| compound | space group | method | remark | energy of mixing from Ba2GeSe4 and Sr2GeSe4 in the P21/m structure [meV/atom] |
|---|---|---|---|---|
| Sr₃BaGe₂Se₈ | Pm, no. 6 | r²SCAN | doubtful: the cell and its end members may not have kept one structure | 11.45 |